InGaZnO4 in non-crystalline form, reaction Zn-O + NH3 → Zn-NH2 + H-O of one molecule with one Zn-O bond, at one 2.01 Å bond picked as typical, with the attacked Zn bonded to 4 O, and the leaving O to 2 Zn and 2 In at angles of 107°, 118° and 127° to the bond, with the molecule beside it, before it reacts
functional: r²SCAN+rVV10
remark: a learned potential made the glass; other bonds change too
net Bader charge of the zinc atom under attack: 1.27 e
partial charge (Bader) on the leaving O: -1.27 e
Bader effective charge of the N atom originating from the molecule: -1.38 e
partial charge (Bader) on the transferred H: 0.56 e

amorphous ZnSnO3, reaction Zn-O + H2 → Zn-H + H-O of one molecule with one Zn-O bond, at one 2.06 Å bond picked as typical, with the attacked Zn bonded to 5 O, and the leaving O to 2 Sn and 2 Zn at angles of 104°, 109° and 110° to the bond, at the transition state
functional: r²SCAN+rVV10
remark: a learned potential made the glass; reducing the cations instead may be far more favourable; the attacked bond doesn't fully break; a higher saddle may lie on the way
net Bader charge of the zinc atom under attack: 1.29 e
partial charge (Bader) on the leaving O: -1.23 e
partial charge (Bader) on the attacking H of the molecule: -0.33 e
partial charge (Bader) on the transferred H: 0.40 e

amorphous Zn2SiO4, reaction Zn-O + NH3 → Zn-NH2 + H-O of one molecule with one Zn-O bond, at one 1.94 Å bond picked as typical, with the attacked Zn bonded to 4 O, and the leaving O to 1 Si and 2 Zn at angles of 106° and 113° to the bond, before the molecule comes
functional: r²SCAN+rVV10
remark: a learned potential made the glass
net Bader charge of the zinc atom under attack: 1.34 e
partial charge (Bader) on the leaving O: -1.47 e